| Compound | Space group | Case | Theory | Remark | Net spin moment of the cell [μB] | Largest spin moment on one atom [μB] |
|---|---|---|---|---|---|---|
| MnZn2Te3 | Cm | point defect Cl_Te (next to 2 Mn and 2 Zn), 1 of 18 replaced | DFT-r2SCAN | doubtful | 0.057 | 4.304 |